Calculated properties

| crystal | space group | theory | calculated band gap [eV] | expt. |
|---|---|---|---|---|
| CaI₂ | Fd3̄m | DD-r2SCANH with spin-orbit coupling | 5.48 | CaI2 (P-3m1): band gap = 6.0 eV |
| KY₃Zn₄Te₂ | R3m | r2SCAN | 0.00 | - |
| Cs₂NaGaP₂ | Ibam | HSE06 | 2.15 | - |
| CuTeSe | Pmn2₁ | r2SCAN+rVV10 | 0.00 | CuTeSe (phase not stated): band gap = 0 eV (a metal, no gap) |
| Ba₂ZnF₆ | I4/m | HSE06 | 7.65 | - |
| RbHgCrO4 | C2/m | HSE06 | 3.32 | - |
| Mg₂PdGa | Fm3̄m | PBEsol | 0.00 | - |
| beta-PbO | - | G0W0 with spin-orbit coupling | 3.02 | band gap = 2.8 eV (massicot (β), approximate value) |